Calculated properties

Formula	Symmetry	Method	Remark	Energy per atom referenced to the C2-ordered phase with 50% unlike pairs [meV per atom]
In3PAs2	Imm2, No. 44	WC	doubtful: it includes the strain energy of another functional's geometry	0.056